Simulation summary

- Y2HfN3 (P-3m1), point defect Y(Hf) (q = 0), 24-atom cell: HSE06 near-Fermi-level density of states (DOS, window half-width ≈ 0.4 eV) 0.129 states/eV per atom
- FeGa (R-3m), point defect Au(Fe) (site 1 of 3), 1 in 13: PBEsol ΔE_sub 1.85 eV